DFT results

[AM05] L10 FeNi: density of states within about 0.2 eV of the Fermi level = 0.636 states/eV per atom, mean Fermi velocity = 4.558 10⁵ m/s, spin polarisation near the Fermi level = -30.16 %, largest spin moment on one atom = 2.485 μB [experiment: Fe0.5Ni0.5 (alloy, Fm-3m): ordered moment = 2.6 μB (for Fe, neutron diffraction and magnetometry)]
[revTPSS] HfTiN2 (hafnium titanium nitride) [P4/mmm], neutral vacant Ti site (Va(Ti)), 32-atom simulation cell, with respect to the elemental phases (remark: doubtful: it includes the strain energy of another functional's geometry): formation energy = 2.86 eV
[GGA-PBEsol] CNNb2(10-10) [P-3m1], slab thickness = 5.2 Å: work function = 3.55 eV
[LDA] HfO2 (hafnium oxide), (001) surface slab, ca. 8 Å thick, outermost hafnium exchanged for vanadium: electron affinity = 4.41 eV
[r²SCAN] Pb3SnO4 [Pmm2], sheet, 1 layer (remark: doubtful): electron affinity = 2.31 eV
[GGA-PBE] intermetallic NiAgAl2 [R3m]: density of states within about 0.2 eV of the Fermi level = 0.496 states/eV per atom, mean Fermi velocity = 5.273 10⁵ m/s
[r²SCAN] PtSeTe(11-20) [P3m1], slab thickness = 5.9 Å (remark: doubtful: it includes the strain energy of another functional's geometry): surface energy = 0.81 J/m²
[LDA] delta′-NTi2 [I41/amd], C at the N position (C(N)), 1 out of 10 (remark: doubtful: it includes the strain energy of another functional's geometry): substitution energy = 2.93 eV